| Crystal | Symmetry | Case | Theory | Remark | Work function [eV] | expt. |
|---|---|---|---|---|---|---|
| CuPdTiHf(110) | P4mm, #99 | d_slab = 6.8 Å | MGGAC | - | 4.4 | - |
| Zr4CN | I41md | (110) surface, 5.4 Å film | HSE06 hybrid DFT | - | 3.0 | - |
| InScSr | - | thin (100)-oriented layer, ~7 Å thick, indexed on the ordered crystal's axes, outermost In replaced by Mg | r2SCAN meta-GGA | - | 3.1 | - |
| ZnPdSrGe2(100) | I-4m2, #119 | d_slab = 4.3 Å | HSE06 hybrid DFT | - | 3.3 | - |
| SrMg4 | I4/m | (110) surface, 10.2 Å film | GGA-PBEsol | - | 3.7 | - |
| LaPtInGa2 | P4/nmm | (100) surface, 6.6 Å film | optB88-vdW | - | 4.1 | - |
| Cu3Pt(0001) | P63/mmc, #194 | d_slab = 8.4 Å | DFT-LDA | - | 5.4 | - |
| VTi4N4(001) | I4/m, #87 | d_slab = 4.2 Å | GGA-PBEsol | - | 3.0 | - |
| NiPt2Mg(100) | I4/mmm, #139 | d_slab = 7.8 Å | r2SCAN meta-GGA | - | 4.5 | - |
| C49 ZrSi2(100) | - | d_slab = 5.5 Å | HSE12s | - | 4.5 | ZrSi2 (Cmcm): work function 3.95 eV |
| GaIrSc(001) | Pnma, #62 | d_slab = 15.0 Å | rMS-RPBEl | - | 4.3 | - |
| NiCuAl2 | R3m | (11-20) surface, 6.8 Å film | DFT-LDA | - | 4.2 | - |
| Cd2Dy(11-20) | P6/mmm, #191 | d_slab = 7.4 Å | GGA-PBEsol | - | 3.8 | - |
| Cu2Ag3(101) | P4/nmm, #129 | d_slab = 8.4 Å | GGA-PBEsol | - | 4.4 | - |
| AlAu3Pd(110) | C2/m, #12 | d_slab = 11.4 Å | r2SCAN+D3(BJ)-ATM | - | 4.8 | - |
| Co3Ir4Ru(110) | P4/mmm, #123 | d_slab = 5.6 Å | GGA-PBEsol | - | 5.3 | - |
| Al3Sc5(100) | I4/mmm, #139 | d_slab = 10.9 Å | GGA-PBEsol | - | 3.5 | - |
| CoTa5(010) | Cmmm, #65 | d_slab = 13.3 Å | r2SCAN+rVV10 | - | 4.8 | - |
| FeZn2 | I4/mmm | (110) surface, 5.5 Å film | r2SCAN meta-GGA | - | 4.3 | - |
| Ru3GaAl2 | Cmmm | (010) surface, 6.3 Å film | GGA-PBEsol | - | 4.8 | - |
| Co2Y2Mg3(100) | Cmmm, #65 | d_slab = 9.3 Å | HSE06 hybrid DFT | - | 3.4 | - |
| Au2InSn | R3m | (11-20) surface, 7.9 Å film | r2SCAN meta-GGA | - | 4.3 | - |
| Ca4S3 | R-3m | (11-20) surface, 9.9 Å film | DFT-LDA | - | 2.1 | - |
| Au3Cu2Zn3 | P-62m | (10-10) surface, 18.1 Å film | vdW-DF3-opt1 | doubtful: the k-mesh, or the interpolation on it, may be too coarse | 4.8 | - |
| W3CrB4 | Imm2 | (010) surface, 7.7 Å film | HSE06 hybrid DFT | doubtful | 4.6 | - |
| MnP-type WP | Pnma | (110) surface, 7.0 Å film | GGA-PBEsol | - | 4.7 | - |
| Al2NbZr3C2(11-20) | P3m1, #156 | d_slab = 8.1 Å | r2SCAN+D3(BJ) | - | 3.0 | - |
| Fe4Mo(001) | I4/mmm, #139 | d_slab = 14.5 Å | WC | - | 3.5 | - |
| IrTaCa(100) | P4/nmm, #129 | d_slab = 4.5 Å | GGA-PBEsol | - | 2.9 | - |
| W8Nb2Ta(100) | C2/m, #12 | d_slab = 7.8 Å | GGA-PBEsol | - | 4.0 | - |
| CoZr4(010) | Ibam, #72 | d_slab = 12.6 Å | N12 | - | 3.2 | - |
| Ga2Ru2V3(10-11) | R-3m, #166 | d_slab = 7.2 Å | r2SCAN meta-GGA | - | 4.6 | - |